First-principles data

Compound & Case & Theory & Unit-cell parameter a [Å] & Mean dopant–neighbour distance over the 14 closest atoms [Å] & ΔV_atom/V_atom [%] \\
\hline
A15 triniobium aluminide & Cu substitutional on Nb, 1 in 24 & r2SCAN & 5.167 & 3.008 & -0.888 \\